First-principles data

transition-state theory on optB88-vdW//r²SCAN+rVV10 gives the reaction Hf(NMe2)4 → Hf(NMe2)3* + NMe2* (Hf(NMe2)4 = tetrakis(dimethylamido)hafnium) at a full inhibitor layer of (dimethylamino)dimethyl(octyl)silane (bound by SiMe2(nOct)(NMe2) → SiC12H28N* + ½ H2; 1.9 per nm²), less one molecule per cell, on pristine Ru(0001) (1.57 nm² cell, gas at 10 Pa) (remark: not checked against measurements; the product can fall back, so it assumes a further step that takes 1 s; the reference layer relaxed to a lower form; with estimated vibrations) a log10 of the net turnover frequency in s⁻¹ at 150 °C, neglecting competing reactions of -21.5, a log10 of the net turnover frequency in s⁻¹ at 250 °C, neglecting competing reactions of -21.2 and a log10 of the net turnover frequency in s⁻¹ at 350 °C, neglecting competing reactions of -21.0.

transition-state theory on r²SCAN+rVV10 gives the reaction GaCl3 → GaCl2* + Cl* at a full inhibitor layer of aniline (bound by aniline + OH* → C6H6N* + H2O; 4.2 per nm²) on a-HfO2 with a surface OH coverage of 6.7 per nm² (1.19 nm² cell, gas at 10 Pa) (remark: not checked against measurements; from a constrained structure, not a true saddle; one patch of a glass that a learned potential made; the constraint may raise the top; the product can fall back, so it assumes a further step that takes 1 s; with estimated vibrations) a log10 of the net turnover frequency in s⁻¹ at 150 °C, neglecting competing reactions of -10.3, a log10 of the net turnover frequency in s⁻¹ at 250 °C, neglecting competing reactions of -10.9 and a log10 of the net turnover frequency in s⁻¹ at 350 °C, neglecting competing reactions of -11.3.

transition-state theory on optB88-vdW//r²SCAN+rVV10 gives the reaction Hf(MeCp)2Me2 → C14H19Hf* + H* (by C-H scission; Hf(MeCp)2Me2 = dimethylbis(methylcyclopentadienyl)hafnium) at a full inhibitor layer of butanethiol (bound by BuSH → C4H9S* + ½ H2; 6.1 per nm²), less one molecule per cell, on pristine W(110) (1.48 nm² cell, gas at 10 Pa) (remark: not checked against measurements; a product has no bond to the surface, and might desorb; assumes that the H is carried off; the reference layer relaxed to a lower form; with estimated vibrations) a log10 of the net turnover frequency in s⁻¹ at 150 °C, neglecting competing reactions of -18.1, a log10 of the net turnover frequency in s⁻¹ at 250 °C, neglecting competing reactions of -15.3 and a log10 of the net turnover frequency in s⁻¹ at 350 °C, neglecting competing reactions of -13.3.

transition-state theory on rev-vdW-DF2//r²SCAN+rVV10 gives the reaction MoO2Cl2 → MoO2Cl* + Cl* at a full inhibitor layer of acetic acid (bound by AcOH → C2H3O2* + ½ H2; 6.7 per nm²), less one molecule per cell, on bare Cu(111) (1.48 nm² cell, gas at 10 Pa) (remark: not checked against measurements; a small barrier may precede the bound state; from a constrained structure, not a true saddle; the inhibitors move aside, over an unknown barrier; the product can fall back, so it assumes a further step that takes 1 s; the top is only an upper limit; the top may be a constrained point on the way into the layer; with estimated vibrations) a log10 of the net turnover frequency in s⁻¹ at 250 °C, neglecting competing reactions of -6.1, a log10 of the net turnover frequency in s⁻¹ at 400 °C, neglecting competing reactions of -7.6 and a log10 of the net turnover frequency in s⁻¹ at 550 °C, neglecting competing reactions of -8.5.

transition-state theory on r²SCAN+rVV10 predicts that the reaction [C6H5O3P]H* + Ru(EtCp)2 → [C6H5O3P]Ru(EtCp)* + EtCpH (Ru(EtCp)2 = bis(ethylcyclopentadienyl)ruthenium) at a full inhibitor layer of phenylphosphonic acid (bound by PhPO3H2 → PC6H6O3* + ½ H2; 4.5 per nm²), less one molecule per cell, on bare TiN(100) (1.78 nm² cell, gas at 10 Pa) (remark: not checked against measurements; a higher saddle may lie on the way; no saddle was found; the products lie above the transition state; with estimated vibrations) has a log10 of the net turnover frequency in s⁻¹ at 150 °C, neglecting competing reactions of -26.3, a log10 of the net turnover frequency in s⁻¹ at 250 °C, neglecting competing reactions of -20.5 and a log10 of the net turnover frequency in s⁻¹ at 350 °C, neglecting competing reactions of -16.7.

transition-state theory on optB88-vdW//r²SCAN+rVV10 gives the reaction [C5H7O2]* + MoCl5 → Cl* + [C5H7O2]MoCl4* at a full inhibitor layer of acetylacetone (enol) (bound by Hacac + OH* → C5H7O2* + H2O; 3.6 per nm²), less one molecule per cell, on a-Al2O3 with a surface OH coverage of 7.2 per nm² (1.11 nm² cell, gas at 10 Pa) (remark: not checked against measurements; an unconfirmed saddle; one patch of a glass that a learned potential made; the product can fall back, so it assumes a further step that takes 1 s; the slab has a lower form; with estimated vibrations) a log10 of the net turnover frequency in s⁻¹ at 250 °C, neglecting competing reactions of -11.9, a log10 of the net turnover frequency in s⁻¹ at 400 °C, neglecting competing reactions of -12.3 and a log10 of the net turnover frequency in s⁻¹ at 550 °C, neglecting competing reactions of -12.6.

transition-state theory on rev-vdW-DF2//r²SCAN+rVV10 predicts that the reaction Mo(CO)6 → Mo(CO)6* (between the inhibitors) at a full inhibitor layer of trimethylamine (bound by NMe3 → C3H8N* + ½ H2; 3.3 per nm²) on pristine Mo(110) (1.54 nm² cell, gas at 10 Pa) (remark: not checked against measurements; from a constrained structure, not a true saddle; the top may be a constrained point on the way into the layer; the top may be too high; with estimated vibrations) has a log10 of the net turnover frequency in s⁻¹ at 150 °C, neglecting competing reactions of -1.6, a log10 of the net turnover frequency in s⁻¹ at 250 °C, neglecting competing reactions of -1.9 and a log10 of the net turnover frequency in s⁻¹ at 350 °C, neglecting competing reactions of -2.1.

transition-state theory on rev-vdW-DF2//r²SCAN+rVV10 predicts that the reaction [C4H9S]* + Zr(NMe2)4 → NMe2* + [C4H9S]Zr(NMe2)3 (Zr(NMe2)4 = tetrakis(dimethylamido)zirconium) at a full inhibitor layer of butanethiol (bound by BuSH + OH* → C4H9S* + H2O; 3.0 per nm²), less one molecule per cell, on hydroxylated monoclinic ZrO2(-111), with 4.5 bridging OH per nm² (1.33 nm² cell, gas at 10 Pa) (remark: not checked against measurements; no saddle was found; the adsorbed product is only the whole precursor, with a bridging ligand; the products lie above the transition state; with estimated vibrations) has a log10 of the net turnover frequency in s⁻¹ at 150 °C, neglecting competing reactions of -2.2, a log10 of the net turnover frequency in s⁻¹ at 250 °C, neglecting competing reactions of -1.1 and a log10 of the net turnover frequency in s⁻¹ at 350 °C, neglecting competing reactions of -0.4.

transition-state theory on rev-vdW-DF2//r²SCAN+rVV10 gives the reaction C2H5O* + H2O → EtOH + OH* at a full inhibitor layer of ethanol (bound by EtOH + OH* → C2H5O* + H2O; 3.4 per nm²) on amorphous WO3 with 4.1 OH per nm² (a model of tungsten's native oxide) (1.46 nm² cell, gas at 10 Pa) (remark: r2SCAN+rVV10 missed its lab check on layers' densities and losses; a lower path may exist; one patch of a glass that a learned potential made; the loss may only thin the layer) a log10 of the net turnover frequency in s⁻¹ at 150 °C, neglecting competing reactions of -7.7, a log10 of the net turnover frequency in s⁻¹ at 250 °C, neglecting competing reactions of -5.6, a log10 of the net turnover frequency in s⁻¹ at 350 °C, neglecting competing reactions of -4.2 and a log10 of the net turnover frequency in s⁻¹ at 450 °C, neglecting competing reactions of -3.1.

transition-state theory on HSE06-D3(BJ)//r²SCAN+rVV10 predicts that the reaction O-[C3H9Si]* + Mo(MeCp)(CO)2(NO) → O-Mo(CO)2(NO)* + [C3H9Si]MeCp (Mo(MeCp)(CO)2(NO) = dicarbonyl(methylcyclopentadienyl)(nitrosyl)molybdenum) at a full inhibitor layer of (dimethylamino)trimethylsilane (bound by SiMe3(NMe2) + H* → SiC3H9* + C2H7N; 2.8 per nm²), less one molecule per cell, on a-SiO2 with a surface OH coverage of 4.1 per nm² (1.45 nm² cell, gas at 10 Pa) (remark: not checked against measurements; a higher saddle may lie on the way; an unconfirmed saddle; one patch of a glass that a learned potential made; the slab has a lower form; with estimated vibrations) has a log10 of the net turnover frequency in s⁻¹ at 150 °C, neglecting competing reactions of -38.7, a log10 of the net turnover frequency in s⁻¹ at 250 °C, neglecting competing reactions of -31.6 and a log10 of the net turnover frequency in s⁻¹ at 350 °C, neglecting competing reactions of -26.7.